Simulation summary

## SrCd2O3 in Immm
DD-RSH-CAM results
computed band gap: 2.21 eV

## HfAuNiZn in F-43m
PBEsol+DMFT results
computed band gap: 0.00 eV

## Be2Zn3S4Se in I-4m2, +1.2% shear strain between [100] and [001]
evGW0@r2SCAN results
computed band gap: 4.27 eV

## InBSb2 in P-4m2, +1.6% uniaxial strain along [001]
WC results
computed band gap: 0.00 eV

## CaIr3B in Pm-3m
GGA-PBEsol results
computed band gap: 0.00 eV

## ruthenium tetraoxide (RuO4) in I-42m, at 6 GPa
r2SCAN+D3(BJ) results
computed band gap: 2.20 eV

## MoAgZn2 in P4/mmm
HSE12s results
computed band gap: 0.00 eV

## wurtzite ZnS in P63mc
r2SCAN meta-GGA results
computed band gap: 2.78 eV
observed: band gap 3.91 eV (2H, 2 K, gap at Gamma)

## YPdAuAg in I-4m2
r2SCAN+SOC results
computed band gap: 0.00 eV

## HfSe2I2 in C2/m
GW (G₀W₀@HSE06) results
computed band gap: 2.56 eV

## Sc3ZnC in Pm-3m
HSEsol results
computed band gap: 0.00 eV

## L10 AuCu in P4/mmm
rVV10+SOC results
computed band gap: 0.00 eV